First-principles data

C2HgN2Se2 in P2_1/c by GW (G0W0 from HSE06) → theoretical Eg (direct) 4.639 eV